DFT results

RPBE//r2SCAN+rVV10 run on Ge(111), with one H on each top Ge atom, after replacing 4.8 H per nm² by Cl, removal of one surface atom as GeCl(g), 1.25 nm² cell (remark: not checked against measurements; an upper bound) finished: removal energy (at the easiest site found, with any ligands taken from the surface) = 3.12 eV
r2SCAN+rVV10 run on 4H polytype SiC(11-20), adsorbed H coverage 7.5 nm⁻² on the initially clean surface, removal of one surface atom as SiH(g), 1.07 nm² surface cell (remark: not checked against measurements; an upper bound) finished: removal energy (at the easiest site found, with any ligands taken from the surface) = 8.63 eV